crystal & system & theory & smallest Cl-Ti-allyl angle [degrees] & largest Cl-Ti-allyl angle [degrees] \\
\hline
gaseous Ti(allyl)Cl3 & name: (allyl)trichlorotitanium & ωB97X-D3(BJ) & 103 & 122 \\